First-principles data

Q: What does hybrid DFT (HSE06) give for the Ga_Mg defect in MgZnSn2As4 in I-4 (1 in 5)?
A: The calculated largest E_g near the Fermi energy is 0.750 eV and the calculated occupied-unoccupied gap is 0.000 eV.

Q: What does PET-OMat-S (machine-learned potential) give for TaNbInC(11-20) surface in P-6m2 (4.7 Å film)?
A: The surface formation energy is 2.16 J m-2.